Simulation summary

| compound | space group | system | theory | remark | CBM depth below vacuum [eV] |
|---|---|---|---|---|---|
| Sn₂Pb₃Se₅ | - | (010)-oriented film, ≈9-Å-thick layer, film plane {100} in the underlying cubic frame | r²SCAN | - | 3.57 |
| Ru₂SrO₆(101̄1) | P3̄1m | 6.8 Å thick film | PBEsol | - | 4.56 |
| CaOCl | - | neutral Cl vacancy in a sheet, 24-atom cell | HISS | doubtful | 4.17 |
| ReLi₂Br₆ | P3̄1m | 2D sheet, 1-layer-thick film | r²SCAN | not the ground state | 4.96 |
| Zn₂MgO₃(010) | Cc | 4.8 Å thick film | r²SCAN | - | 3.23 |
| Ga₄Te₂SeS | - | neutral point defect v_Ga (site 5 of 8) in a sheet, 32 atoms/cell | r²SCAN | doubtful | 5.40 |
| N₂S₃Cl₂ | P2₁ | 2D sheet, 1-layer-thick film | HSE03 | doubtful | 4.29 |
| NiPt₂Ti₃Si₃(112̄0) | P3m1 | 8.1 Å thick film | MS-PBEl | - | 3.89 |